Computed values

## In2Cd3Se6 in R3
hybrid DFT (HSE06) results
calculated band gap: 1.67 eV

## Ba2Mg3H10 in C2/m
r²SCAN+rVV10 results
magnetic moment: 0.00 μB per atom

## Ni6AlSi in P4/mmm, u: 11.7, j: 1.29, double counting: fixed, bands: r2scan, kelvin: 833
r²SCAN+DMFT at 833 K with U = 11.7 eV, J = 1.29 eV and a fixed double counting results
magnetic ions' share of the states at the poorer edge of the gap by DMFT, taken as 0 if there is no gap or a wide band sets it: 0.00 %

## YZr4O9 in P1, (110) surface
DFT (r2SCAN) results
surface energy: 1.16 J/m²

## tetragonal chalcocite (cuprous sulfide)
DFT (r2SCAN) results
magnetic moment: 0.00 μB per atom

## Cu6Ca2P5 (105) surface in I4/mmm
DFT (r2SCAN) results
surface energy: 0.76 J/m²

## La12Ni6Ga in Im-3
DFT (r2SCAN) results
bulk modulus: 40 GPa

## GaAl3N4 in Pm
an optimally tuned hybrid (PBE-based, with a spin-orbit correction) results
calculated excess of the least direct gap over the band gap, by the optimally tuned hybrid: 0.00 eV

## beta-silver gallate (320) surface
DFT (r2SCAN) results
remark: may be polar
surface energy: 1.02 J/m²

## ordered CuAlTe1.5S0.5 in C2
DFT (r2SCAN) results
volume: 24.9 Å³ per atom

## In3Zr3Hf2 (114) surface in Immm
DFT (r2SCAN) results
surface energy: 1.52 J/m²

## Ca2Ti3O8 in C2/m
DFT (r2SCAN) results
shear modulus: 58 GPa
Young's modulus: 153 GPa